First-principles data

According to r2SCAN, PON (Cc, #9) has an energy separation between the two highest valence bands of 0.29 eV. According to r2SCAN, Al$_2$MgLa$_8$ (Immm, #71) has a real part of the dielectric function at 633 nm of -12 and an ε$_2$ at 633 nm of 25. At the r²SCAN + spin-orbit coupling level, LaLiCs$_2$F$_6$ (Fm-3m, #225) shows a SOC-induced valence-band spin splitting of 0.00 meV, a spin-splitting coefficient α$_{VB}$ of 0.00 eV Å, a spin-orbit-induced spin splitting in the conduction band of 0.00 meV and a coefficient α of the linear-in-k spin splitting in the conduction band of 0.00 eV Å. At the r²SCAN+U level, Ag1 Cr1 F6 Ni1 (No. 163) shows a magnetization of 0.095 T. At the r2SCAN level, Ti$_3$La$_2$K$_2$O$_{10}$ (I4/mmm, #139) shows a m$_e$* in the ab plane of 0.46 mₑ. At the HSE06 level, AlRaH$_5$ (Pna2$_1$, #33) shows a theoretical VBM–CBM gap of 3.8 eV. According to r2SCAN, Sr2IrCuC (P4/mmm) has a modulus of rigidity (G) of 35.6 GPa, an elastic modulus of 91.3 GPa, a Poisson coefficient of 0.28, a volumetric mass density of 6.44 g/cm^3, a bulk modulus B of 61.5 GPa and a universal anisotropy factor A$_U$ of 5.1. At the r2SCAN level, Ni$_4$FeHf (F-43m, #216) shows a total DOS at the Fermi energy calculated with SOC of 0.44 per eV per atom and an atomization energy per atom with SOC of 5.10 eV per atom. At the r²SCAN + spin-orbit coupling level, Fe$_2$WV (P4/mmm, #123) shows a magnetic anisotropy energy density of 0.95 MJ/m³, an E$_{MCA}$ of 0.10 meV per magnetic atom, a magnetocrystalline anisotropy field μ₀H_A of 3.4 T, a hardness parameter κ of 1.55, a BH_max limit of 99 kJ/m³ and a spin-only saturation magnetization μ₀M_s of 0.70 T. According to r²SCAN+U, NiRhBO5 (P-1) has an average atomic basin volume of nickel from Bader analysis of 9.4 Å3, an average atomic basin volume of rhodium from Bader analysis of 10.1 Å3, an average atomic basin volume of boron from Bader analysis of 1.2 Å3 and an average atomic basin volume of oxygen from Bader analysis of 10.9 Å3. According to r2SCAN, Al$_2$Pd$_2$Ir (Cmmm, #65) has a real part of the dielectric function at 633 nm of -2.0 and an ε$_2$ at 633 nm of 16. At the r²SCAN+rVV10 level, AuSrSb (P-6m2, #187) shows a 5d-projected electron count per Au site in the occupied bands of 9.8, an occupied Au 5d band center relative to the Fermi level of -5.11 eV, a 5s-projected electron count per Sb site in the occupied bands of 1.7, an occupied Sb 5s band center relative to the Fermi level of -9.77 eV, a 5p-projected electron count per Sb site in the occupied bands of 4.4 and an occupied Sb 5p band center relative to the Fermi level of -2.89 eV. At the r2SCAN level, La6CuZn5 (Immm) shows a formation energy per atom of -0.3 eV per atom. According to r2SCAN, Ti2NbGa (P4/mmm) has a resistivity–mean free path product along the worst axis of 13.1 ×10⁻¹⁶ Ω m². According to r2SCAN, Ba2Au4Sn3Sb (P-4m2) has a L* of 76, a color coordinate a* of 2, a CIE b* of 1 and a chroma C* of 2. According to r2SCAN, WFeGe (F-43m) has an average atomic basin volume of tungsten from Bader analysis of 15.8 Å3, an average atomic basin volume of iron from Bader analysis of 12.2 Å3 and an average atomic basin volume of germanium from Bader analysis of 15.6 Å3. According to r²SCAN+rVV10, C$_{17}$H$_{15}$BrO$_3$ (P-1, #2) has a ⟨q$_{Bader}$⟩(C) of 0.15 e, a ⟨q$_{Bader}$⟩(H) of 0.06 e, a ⟨q$_{Bader}$⟩(O) of -1.17 e and a ⟨q$_{Bader}$⟩(Br) of -0.07 e. According to r2SCAN, Ba2PdGa3 (Fmmm) has a real part of the dielectric function at 633 nm of -8.2 and an ε$_2$ at 633 nm of 10. According to HSE06, C16H12O2S2 (P21/c) has a theoretical minimum direct band gap of 3.41 eV and a theoretical E$_g$ (with SOC) of 3.41 eV. According to r2SCAN, LiAgTc2O8 (P-3m1) has a volume per atom of 15 Å^3/atom. According to r²SCAN+U, IrSnCrO$_6$ (P4$_2$nm, #102) has a Cr local moment of 2.31 μB and an Ir local moment of -0.74 μB. At the r2SCAN level, Sr2MgRh4Sn3 (P-4m2) shows an abs. cross section per particle volume (small sphere in water, 400–700 nm) of 24 μm²/μm³ and an abs. cross section per particle volume (small sphere in water, 700–1350 nm) of 5.8 μm²/μm³. At the r2SCAN level, Ag4In2Al (Cm) shows a ⟨q$_{Bader}$⟩(Ag) of -0.33 e, a ⟨q$_{Bader}$⟩(In) of 0.17 e and a ⟨q$_{Bader}$⟩(Al) of 0.97 e. At the r2SCAN level, AlInP$_2$ (P-4m2, #115) shows a density of states effective mass for electrons of 0.78 mₑ, an effective density of states in the conduction band at 300 K of 1.7e+19 cm^-3, a splitting between the lowest and second-lowest conduction bands of 0.00 eV, a hole eff. mass of 0.47 mₑ, an effective hole mass for density of states calculations of 1.1 mₑ and a VB effective density of states at 300 K of 2.8e+19 cm^-3.